{"compound": "YbNbO4", "space_group": "C2/c", "method": "r2SCAN", "second-order elastic constant C11 [GPa]": 245, "second-order elastic constant C12 [GPa]": 85.1, "second-order elastic constant C13 [GPa]": 165, "second-order elastic constant C22 [GPa]": 245, "second-order elastic constant C23 [GPa]": 84.8, "second-order elastic constant C33 [GPa]": 276}
{"compound": "EuTiO3Cl", "space_group": "No. 12", "method": "r2SCAN", "second-order elastic constant C11 [GPa]": 180, "second-order elastic constant C12 [GPa]": 78.2, "second-order elastic constant C13 [GPa]": 64.3, "second-order elastic constant C22 [GPa]": 198, "second-order elastic constant C23 [GPa]": 51.7, "second-order elastic constant C33 [GPa]": 115}